FeNi3Al2 [P-3m1, #164] was studied in r²SCAN, where its ΔHf equals -0.5 eV atom⁻¹.

Within r²SCAN, PtCd4 [Im-3m] is found to have a ΔHf of -0.3 eV atom⁻¹.